Simulation summary

| Formula | Case | Functional | Shortest Ti–F bond length [Å] | Longest Ti-F bond distance [Å] | Adsorbate–surface Ti–Co bond length [Å] | Height relative to the topmost heavy atom of the surface before adsorption [Å] |
|---|---|---|---|---|---|---|
| bare CoSi2(111), ending in a Si-Co-Si trilayer | Ti atom (bonded to 4 F, and to Co of the surface) of intact adsorbed TiF4, coverage 0.91 per nm² | r2SCAN+rVV10 | 1.76 | 2.04 | 2.45 | 1.9 |